Calculated properties

We ran HSE06+SOC on positive charge carriers (holes) in Rh2O3(III)-type indium(III) oxide (remark: The holes are so heavy that they may hop rather than move in bands, which the calculation assumes) and found that its (PF/τ)_max (300 K) is 25 ×10¹⁰ W/(m K² s).